Calculated properties

CaOCl in C2/m, sheet, 2 layers; r2SCAN+D3(BJ)-ATM (remark: doubtful); effective mass of electrons 0.85 m₀
ordered Pb4SnS4Te0.5Se0.5 in Amm2; r²SCAN; effective mass of electrons 0.51 m₀
ZrTeHI in R3m, two-dimensional structure, 1 layer; rVV10; effective mass of electrons 1.44 m₀
ordered Cs0.5Rb0.5SrSb in P4mm; GGA-PBEsol; effective mass of electrons 0.22 m₀
SnPbGeBr6 in P312; vdW-DF2; effective mass of electrons 0.42 m₀
Cu2C2N2SeS in Pm; GGA-PBEsol (remark: doubtful); effective mass of electrons 1.71 m₀
TlCs2Sb in Imm2; r²SCAN; effective mass of electrons 0.98 m₀
ScGa4YN6 in C2/m; BEEF-vdW; effective mass of electrons 0.15 m₀
BiSbS3 in C2/m; rev-vdW-DF2; effective mass of electrons 0.22 m₀
β-TeI, two-dimensional structure, 1 layer; HSE06+D3(BJ); effective mass of electrons 0.37 m₀
MnTlAsI6 in P312; GAM; effective mass of electrons 0.65 m₀
CuI2Br in P21/m; DFT-LDA; effective mass of electrons 1.83 m₀
Nb2O5 in P21/m; rev-vdW-DF2 (remark: doubtful); effective mass of electrons 1.02 m₀ [experimental value: Nb2O5 (α): electron mass 4 m_e (oxygen-deficient, n-type, Seebeck effect)]
RbGeSbBr6 in P312; GGA-PBEsol; effective mass of electrons 0.60 m₀
AlFeRuTa in F-43m; HISS; effective mass of electrons 0.25 m₀
RhBr3 in C2/m, two-dimensional structure, 1 layer; rVV10; effective mass of electrons 1.79 m₀